Simulation summary

Ag$_{2}$Br$_{2}$ClCs [Cmcm] by r2SCAN+rVV10 -> mean Bader charge (Cs) 0.86 e, mean Bader charge (Ag) 0.46 e, mean Bader charge (Br) -0.58 e, mean Bader charge (Cl) -0.63 e
ScZn$_{9}$Zr$_{2}$ [R-3m] by r²SCAN -> quadrupole coupling size (Zr) 10.3 MHz, highest NQR line (Zr) 3.09 MHz
CuFeO$_{7}$V$_{2}$ [C2] by r2SCAN+U -> electrons per atom (filled shells, Cu 3d) 9.6, band centre from the valence band top (filled shells, Cu 3d) -0.92 eV, electrons per atom (filled shells, Fe 3d) 5.6, band centre from the valence band top (filled shells, Fe 3d) -7.52 eV, electrons per atom (filled shells, V 3d) 2.9, band centre from the valence band top (filled shells, V 3d) -5.37 eV
GaRu$_{4}$Ti$_{3}$ [Pmmm] by r²SCAN -> states at the Fermi level per eV per atom of its element (Ti 3d) 0.27, states at the Fermi level per eV per atom of its element (Ru 4d) 0.25, states at the Fermi level per eV per atom of its element (Ga 4s) 0.026, states at the Fermi level per eV per atom of its element (Ga 4p) 0.21
C$_{5}$ScTa$_{5}$ [C2/m] by r²SCAN -> unscreened plasma energy of free electrons 3.57 eV, least unscreened plasma energy over polarisations 3.29 eV, lowest plasmon 22.89 eV, sunlight absorbed by an opaque piece 48 %, daylight through a 10 nm film 25 %, width of hyperbolic range 0.00 eV
KO$_{4}$PaV [Imma] by r2SCAN+U -> hole mass (along c) 27 m_e, hole mass (along a) 36 m_e, hole mass (along b) 36 m_e
CuPd$_{12}$Sc$_{3}$ [P4/mmm] by r²SCAN -> interband ε2 (0.5 eV) 49, interband ε2 (0.75 eV) 35, interband ε2 (1 eV) 22, interband ε2 (1.25 eV) 20, interband ε2 (1.5 eV) 16, interband ε2 (2 eV) 22
Li3NiCoMnO6 [C2] by r2SCAN+U -> largest spin moment within a sphere 2.66 μB
AsLa$_{5}$Pt$_{2}$ [I4/mcm] by r²SCAN -> elastic constant (C11) 81.1 GPa, elastic constant (C12) 56.6 GPa, elastic constant (C13) 43.1 GPa, elastic constant (C33) 68.9 GPa, elastic constant (C44) 18.0 GPa, elastic constant (C66) 20.6 GPa
AgCl$_{6}$Ta [R-3] by r2SCAN+rVV10 shifted to the HSE06 gap -> refractive index at long wavelengths 2.17, electronic permittivity 4.70, refractive index at 589 nm 2.32, birefringence at long wavelengths 0.037, birefringence at 589 nm 0.057, Abbe number 8.3
GaGeMg$_{2}$ [P2$_{1}$/m] by r²SCAN -> nearest neighbours (Ga–Ge) 2.54 Å, nearest neighbours (Mg–Ga) 2.69 Å, nearest neighbours (Mg–Ge) 2.72 Å
Pd4Pt2Cu3 [C2/m] by r²SCAN -> states at the Fermi level per eV per atom of its element (Pd 4d) 1.23, states at the Fermi level per eV per atom of its element (Pt 5d) 1.61, states at the Fermi level per eV per atom of its element (Cu 3d) 0.53
CaCuN [C2/c] by r2SCAN shifted to the HSE06 gap -> refractive index at long wavelengths 2.83, electronic permittivity 8.00, refractive index at 589 nm 3.39, birefringence at long wavelengths 0.462, birefringence at 589 nm 0.336, onset of direct absorption at 1 per μm 1.51 eV
V5Ge3 [I4/mcm] by r²SCAN -> nearest neighbours (Ge–Ge) 2.41 Å, nearest neighbours (V–V) 2.41 Å, nearest neighbours (V–Ge) 2.53 Å
F$_{5}$Hg$_{2}$Sb [P1] by r2SCAN+rVV10 shifted to the HSE06 gap -> refractive index at 589 nm (at 32° from a) 1.85, refractive index at 589 nm (at 45° from b) 1.89, refractive index at 589 nm (at 48° from b) 2.71
GeRh$_{4}$Sn$_{3}$Sr$_{2}$ [P-4m2] by r²SCAN -> unscreened plasma energy of free electrons 3.71 eV, least unscreened plasma energy over polarisations 2.21 eV, lowest plasmon 12.21 eV, plasmonic quality −ε1/ε2 at 633 nm 0.48, sunlight absorbed by an opaque piece 37 %, daylight through a 10 nm film 37 %
Si$_{7}$Sr$_{5}$ [P-62m] by r²SCAN -> formation energy -0.47 eV per atom
HI$_{3}$O$_{8}$ [P2$_{1}$/c] by r2SCAN+rVV10 -> energy above hull 0.0 meV/atom, cohesive energy 2.85 eV/atom, density 5.29 g/cm³, formation energy with spin-orbit coupling -0.381 eV/atom; vs experiment: formation enthalpy -385.8 kJ/mol (298 K)
Ca$_{4}$Sn$_{4}$Sr$_{3}$ [Immm] by r²SCAN -> electron density of states mass 1.6 m_e, effective density of conduction states at 300 K 5.1e+19 per cm³, distance to the next conduction band 0.65 eV, hole mass 0.72 m_e, hole density of states mass 2.0 m_e, effective density of valence states at 300 K 7.3e+19 per cm³
C$_{15}$H$_{20}$N$_{2}$O$_{3}$ [Cc] by r²SCAN -> r2SCAN gap without the coupling 3.72 eV
GaK$_{3}$S$_{3}$ [P2$_{1}$/c] by r2SCAN+rVV10 -> electron effective mass 0.36 electron masses
AuCa$_{3}$Sr [P2$_{1}$/m] by r²SCAN -> reflectance (450 nm) 60 %, reflectance (550 nm) 65 %, reflectance (633 nm) 70 %, reflectance (650 nm) 71 %
CoCsF$_{6}$Ru [P-1] by r2SCAN+U -> electron density of states mass 16 m_e, effective density of conduction states at 300 K 1.7e+21 per cm³, distance to the next conduction band of its spin 0.00 eV, distance to the conduction bottom of the other spin 0.93 eV, hole mass 5.8 m_e, hole density of states mass 7.9 m_e
As$_{3}$Cd$_{5}$ClO$_{12}$ [P6$_{3}$/m] by r²SCAN -> gap slope with pressure 66.0 meV/GPa, computed gap slope with log volume -6.12 eV, computed least direct gap slope with log volume -6.12 eV, hydrostatic bulk modulus 92.8 GPa